{"compound": "amorphous HfO₂ with 6.7×10¹⁴ OH/cm²", "system": "reaction HfCl4 → HfCl3* + Cl* at a full inhibitor layer of FC6H4NH2 (bound by FC6H4NH2 + OH* → C6H5NF* + H2O; 3.3 per nm²), less one molecule per cell,, 1.19 nm² periodic slab, gas held at 10 Pa", "method": "transition-state theory on rev-vdW-DF2//r2SCAN+rVV10", "remark": "not checked against measurements; one patch of a glass that a learned potential made; the product can fall back, so it assumes a further step that takes 1 s; with estimated vibrations", "log10 of the site-normalized net reaction rate in s⁻¹ at 150 °C, with competing channels neglected": -11.3, "log10 of the site-normalized net reaction rate in s⁻¹ at 250 °C, with competing channels neglected": -9.0, "log10 of the site-normalized net reaction rate in s⁻¹ at 350 °C, with competing channels neglected": -7.4}